Simulation summary

1. Ta2SnO6 (space group C2/m): r2SCAN+rVV10 energy of formation -2.7 eV/atom